Within PET-OMat-S (machine-learned potential), Fe7Ni2 (P-3m1) is found to have an elastic constant C44 of 56.60 GPa, a Poisson's ratio (Hill average) of 0.319, a longitudinal speed of sound in a polycrystal of 5.491 km/s, a transverse speed of sound in a polycrystal of 2.832 km/s and an elastic Debye temperature of 418.1 K.
Within PET-OMat-S (machine-learned potential), RhGa4Al (I4/mcm) is found to have an elastic constant C44 of 28.25 GPa, a highest zone-centre vibration of the computed cell of 398.0 cm⁻¹, a Poisson's ratio (Hill average) of 0.280, a longitudinal speed of sound in a polycrystal of 4.755 km/s, a transverse speed of sound in a polycrystal of 2.629 km/s and an elastic Debye temperature of 339.1 K.